{"formula": "AuGaO2", "sg": "P4mm", "xc": "LDA", "mean Fermi velocity [10⁵ m/s]": 2.237}
{"formula": "SnNiCoSi", "sg": "P4mm, No. 99", "case": "biaxial ε_∥ = -1%, (001) plane", "xc": "LDA", "mean Fermi velocity [10⁵ m/s]": 3.577, "energy relative to the unstrained cell [meV/atom]": 1.190}